Computed values

Crystal & Theory & Remark & Maximum possible log10 k∞ at 200 °C, k∞ in s⁻¹ & Maximum possible log10 k∞ at 300 °C, k∞ in s⁻¹ & Maximum possible log10 k∞ at 400 °C, k∞ in s⁻¹ \\
\hline
gas-phase reaction AsMe2(NHtBu) → AsMe2 + NHtBu & a collision-limit estimate on r²SCAN-D4//PBE0-D3(BJ) & not checked against measurements & -6.9 & -2.2 & 1.1 \\
gas-phase reaction Ga(allyl)3 → Ga(allyl)2 + allyl & a collision-limit estimate on CCSD(T)//PBE0-D3(BJ) & not checked against measurements; the program warned about an electronic state & -8.3 & -3.5 & -0.1 \\
gas-phase reaction BiMe2(OMe) → BiMe2 + OMe & a collision-limit estimate on CCSD(T)//PBE0-D3(BJ) & not checked against measurements & -9.6 & -4.7 & -1.3 \\
gas-phase reaction [Y(NHMe)3]2 → 2 Y(NHMe)3 & a collision-limit estimate on CCSD(T)//PBE0-D3(BJ) & not checked against measurements & -9.5 & -4.4 & -0.9 \\